Simulation summary

We ran HSE06@PBE on the (1 1 0) surface plane of aluminum nitride (No. 216) (d_slab = 13.9 Å) and found that its theoretical band gap is 4.00 eV. In the lab, bulk AlN (zinc blende, F-43m) shows a band gap of 5.34 eV (indirect).